DFT results

r²SCAN predicts that a tantalum-for-copper substitution in Cu3Au-type Cu₃Pt (1 out of 24) has an a of 3.703 Å, an average distance from the impurity site to the 12 nearest atoms of 2.653 Å and a relative change in volume per atom of 1.645 %.

r²SCAN predicts that a copper-for-zinc substitution in IrYZn (P31m) (1 out of 9) has an a of 7.039 Å, a unit-cell edge length c of 3.943 Å, an average distance from the impurity site to the 12 nearest atoms of 2.960 Å and a relative change in volume per atom of -0.443 %.

GGA-PBEsol predicts that AgSn₅ (Fmmm) has an a of 9.408 Å, a b-axis length of 9.409 Å and a unit-cell edge length c of 14.03 Å.

r²SCAN gives ScPdP (P-62m) an a of 6.602 Å, a unit-cell edge length c of 3.777 Å, a density of 6.372 g/cm^3, an average distance from each atom to its closest neighbor of 2.541 Å and a shortest interatomic contact of 2.458 Å.

r²SCAN gives a phosphorus-for-tellurium substitution (3-fold site) in Sb₄Te₃ (R3̄m) (1 out of 12) an a of 4.267 Å, an average distance from the impurity site to the 3 nearest atoms of 2.647 Å and a relative change in volume per atom of -2.427 %.

r²SCAN predicts that a vanadium-for-titanium substitution in F₆SrTi (Fm3̄m) (1 out of 4) has an a of 8.567 Å, an average distance from the impurity site to the 6 nearest atoms of 1.851 Å and a relative change in volume per atom of -0.505 %.

r²SCAN predicts that Ga substituting for In in Pd2Au3In (Fddd) (16.7% Ga) has an a of 5.802 Å, a b-axis length of 8.102 Å, a unit-cell edge length c of 17.20 Å, an average distance from the impurity site to the 12 nearest atoms of 2.840 Å and a relative change in volume per atom of -0.767 %.

r²SCAN gives Cr substituting for Cu in L12 PdCu3 (Pm-3m) (1 in 24) an a of 3.682 Å, an average distance from the impurity site to the 12 nearest atoms of 2.630 Å and a relative change in volume per atom of 0.846 %.